- N5 Zr6 [#12], carbon substitutional on nitrogen (site 1 of 3), 1 in 15: PBEsol density of electronic states g(E) within roughly 0.4 eV on either side of the Fermi level 0.335 states/eV per atom
- Co4 Fe4 Ni5 [#87], neutral missing iron atom, 26-atom cell: r2SCAN density of electronic states g(E) within roughly 0.4 eV on either side of the Fermi level 0.649 states/eV per atom, degree of spin polarisation around E_F -59.12 %, total spin moment m_s of the cell 42.1 Bohr magnetons, maximum atom-resolved spin moment 3.105 Bohr magnetons
- pyrite-type IrO₂, cobalt substitutional on iridium, 1 in 16: HSE06 density of electronic states g(E) within roughly 0.4 eV on either side of the Fermi level 0.493 states/eV per atom
- Ni2Al [Pnma]: PBEsol density of electronic states g(E) within roughly 0.4 eV on either side of the Fermi level 0.617 states/eV per atom
- Hf1 La3 Sb5 [#193], neutral antisite antimony on the hafnium sublattice, 36-atom cell: r²SCAN+SOC density of electronic states g(E) within roughly 0.4 eV on either side of the Fermi level 0.311 states/eV per atom
- C3 Hf7 [#166], zirconium substitutional on hafnium (site 4 of 4), 1 in 28: r2SCAN density of electronic states g(E) within roughly 0.4 eV on either side of the Fermi level 0.537 states/eV per atom
- SrPdAg4 [F-43m], La substituting for Sr, 1 in 4: optB88-vdW (remark: doubtful: the average over energy may be far from the value at the Fermi level itself, and can even change the other way) density of electronic states g(E) within roughly 0.4 eV on either side of the Fermi level 0.339 states/eV per atom
- Ni1 Sb3 Zr5 [#193], scandium substitutional on zirconium (8-fold site), 1 in 20: HSE06 density of electronic states g(E) within roughly 0.4 eV on either side of the Fermi level 0.515 states/eV per atom
- P2 Sc1 Zr1 [#123], antimony substitutional on phosphorus (next to 2 Sc and 4 Zr), 1 in 16: r2SCAN density of electronic states g(E) within roughly 0.4 eV on either side of the Fermi level 0.324 states/eV per atom
- Ca4 Ga1 P1 [#123]: LDA density of electronic states g(E) within roughly 0.4 eV on either side of the Fermi level 0.510 states/eV per atom, G_Hill 20.18 GPa, aggregate Young's modulus Y (VRH) 51.46 GPa, C11 60.65 GPa, C12 40.13 GPa, C13 14.42 GPa
- Ba3ScNb2O9 [P-3m1]: rev-vdW-DF2 density of electronic states g(E) within roughly 0.4 eV on either side of the Fermi level 0.203 states/eV per atom
- Pd6 Ta1 Te1 [#123]: TM density of electronic states g(E) within roughly 0.4 eV on either side of the Fermi level 0.520 states/eV per atom
- γ′-TaCo₃, indium substitutional on cobalt, 1 in 24: HSE06 density of electronic states g(E) within roughly 0.4 eV on either side of the Fermi level 0.372 states/eV per atom
- Y2ScRh3 [P4/mmm], Cd substituting for Sc, 1 in 4: r2SCAN density of electronic states g(E) within roughly 0.4 eV on either side of the Fermi level 0.406 states/eV per atom
- Fe5Co7 [P3m1], Mn substituting for Co (site 7 of 7), 14.3% Mn: HSE06 (remark: doubtful: the cells may be in different spin or electronic states, so their differences needn't come from the stated change) density of electronic states g(E) within roughly 0.4 eV on either side of the Fermi level 0.477 states/eV per atom, degree of spin polarisation around E_F -54.77 %
- B4 Ir4 La1 [#86]: PBEsol density of electronic states g(E) within roughly 0.4 eV on either side of the Fermi level 0.327 states/eV per atom
- Ti8C5 [R-3m], Ge substituting for C (site 3 of 3), 1 in 10: r2SCAN (remark: doubtful: the average over energy may be far from the value at the Fermi level itself, and can even change the other way) density of electronic states g(E) within roughly 0.4 eV on either side of the Fermi level 0.510 states/eV per atom
- InGa2AlAs4 [C2/m]: HSE06 (remark: doubtful) density of electronic states g(E) within roughly 0.4 eV on either side of the Fermi level 0.295 states/eV per atom
- Zr6InC [R-3], B substituting for C, 1 in 4: r²SCAN+SOC (remark: doubtful: the average over energy may be far from the value at the Fermi level itself, and can even change the other way) density of electronic states g(E) within roughly 0.4 eV on either side of the Fermi level 0.889 states/eV per atom
- Ta2GaC MAX phase [P63/mmc], Sn substituting for Ga, 1 in 8: LDA density of electronic states g(E) within roughly 0.4 eV on either side of the Fermi level 0.377 states/eV per atom
- Au1 Bi2 Y1 [#12], indium substitutional on gold, 1 in 8: r2SCAN density of electronic states g(E) within roughly 0.4 eV on either side of the Fermi level 0.344 states/eV per atom
- Ca2RhPdSn4 [Amm2], neutral Sn-on-Pd antisite, 32-atom cell: MS-PBEl density of electronic states g(E) within roughly 0.4 eV on either side of the Fermi level 0.378 states/eV per atom
- cubic perovskite SrFeO₃: LDA+U density of electronic states g(E) within roughly 0.4 eV on either side of the Fermi level 0.198 states/eV per atom, degree of spin polarisation around E_F 34.28 %, maximum atom-resolved spin moment 3.644 Bohr magnetons; vs experiment: ordered moment = 2.7 μB (cubic perovskite, for Fe, spiral order, near-stoichiometric oxygen)
- Sc3PtNi2 [P4/mmm], Zr substituting for Sc (8-fold site), 1 in 12: HSE06 density of electronic states g(E) within roughly 0.4 eV on either side of the Fermi level 0.512 states/eV per atom